DFT results

Formula & System & Functional & Remark & Result \\
\hline
V_O with added N near the a-Al$_{2}$O$_{3}$/a-InGaZnO$_{4}$ interface & 1.6 Å from interface 2 on the amorphous InGaZnO$_{4}$ side & HISS & one site in one model; includes a wider rearrangement of the stack; a lower structure may be missing; an unsure charge correction; not checked against measurements & nitrogen binding energy (positive when bound, relative to the free atom) for E$_{F}$ at the top of the valence band of amorphous InGaZnO$_{4}$ 5.00 eV; energy required to remove the N atom to a free atom, with the Fermi level at midgap of amorphous InGaZnO$_{4}$ 1.79 eV \\
O vacancy with added N near the amorphous SiO$_{2}$/amorphous InGaZnO$_{4}$ interface (model 2) & 1.2 Å from interface 1 on the amorphous InGaZnO$_{4}$ side & r2SCAN meta-GGA & one site in one model; not checked against measurements & binding energy E$_{b}$ referenced to an isolated N atom, positive for a bound state, with the defect charge unchanged at +1 4.07 eV; binding energy E$_{b}$ referenced to an isolated N atom, positive for a bound state, with the defect charge unchanged at 0 4.41 eV \\